DFT results

oxygen vacancy close to the interface between amorphous SiO2 and (-201) β-Ga2O3, at a depth of 1.4 Å in amorphous SiO2 from interface 1, 2-fold coordinated by Si by HSE06 (remark: one site in one model; a metastable level; this method missed its lab check; includes rebonding) -> vertical level above valence band of β-Ga2O3 (charge 0 to +1) 0.61 eV, reorganization energy in the final charge state, q = 0 → +1 1.93 eV, ΔQ = (Σ mi ΔR_i²)^½ between charge states +1 and 0 9.6 amu^½ Å
an O vacancy near the interface of amorphous Al2O3 on β-Ga2O3(-201), 1.9 Å into the amorphous Al2O3 from interface 2, at a site bonded to 3 Al by HSE06 (remark: one site in one model; one charge is only metastable; a lower structure may be missing; this method missed its lab check; includes rebonding) -> vertical level above valence band of β-Ga2O3 (charge +1 to +2) 1.82 eV, reorganization energy in the final charge state, q = +1 → +2 3.43 eV, ΔQ = (Σ mi ΔR_i²)^½ between charge states +2 and +1 8.5 amu^½ Å